Computed values

* SiAsS in P-1: ensemble Monte Carlo (on r²SCAN's valleys corrected by HSE06) (remark: with couplings borrowed from higher states) drift velocity of electrons at 100 kV/cm 0.61 10⁷ cm/s
* tetragonal Al2BeSe4 in P-42m: ensemble Monte Carlo (on r²SCAN's valleys corrected by HSE06) drift velocity of electrons at 100 kV/cm 0.85 10⁷ cm/s
* AgCuAl2Te4 in I-4: ensemble Monte Carlo (on r²SCAN's valleys corrected by HSE06) drift velocity of electrons at 100 kV/cm 0.60 10⁷ cm/s
* tetragonal InNaP2 in P-421m: ensemble Monte Carlo (on r²SCAN's valleys corrected by HSE06) drift velocity of electrons at 100 kV/cm 0.75 10⁷ cm/s
* orthorhombic YCa2AsSe2 in Immm, bands: hse06, direction: fastest, kelvin: 300, field: 100, length: 50: ensemble Monte Carlo (on r²SCAN's valleys corrected by HSE06) drift velocity of electrons at 100 kV/cm 1.13 10⁷ cm/s, mean energy of electrons at 100 kV/cm 0.315 eV, mean velocity of electrons over their first 50 nm at 100 kV/cm 1.06 10⁷ cm/s, electron mobility along the field by Monte Carlo 150 cm²/(V s)
* monoclinic InKP in C2/m: ensemble Monte Carlo (on r²SCAN's valleys corrected by HSE06) (remark: with couplings borrowed from higher states) drift velocity of electrons at 100 kV/cm 1.09 10⁷ cm/s
* Ca4GeSe5 in I4, bands: hse06, direction: fastest, kelvin: 300, field: 100, length: 50: ensemble Monte Carlo (on r²SCAN's valleys corrected by HSE06) drift velocity of electrons at 100 kV/cm 0.45 10⁷ cm/s, mean energy of electrons at 100 kV/cm 0.059 eV, mean velocity of electrons over their first 50 nm at 100 kV/cm 0.44 10⁷ cm/s, electron mobility along the field by Monte Carlo 48 cm²/(V s)
* hexagonal AlS (aluminium monosulfide) in P63/mmc, bands: hse06, direction: fastest, kelvin: 300, field: 100, length: 50: ensemble Monte Carlo (on r²SCAN's valleys corrected by HSE06) drift velocity of electrons at 100 kV/cm 0.61 10⁷ cm/s, mean energy of electrons at 100 kV/cm 0.056 eV, mean velocity of electrons over their first 50 nm at 100 kV/cm 0.59 10⁷ cm/s, electron mobility along the field by Monte Carlo 110 cm²/(V s)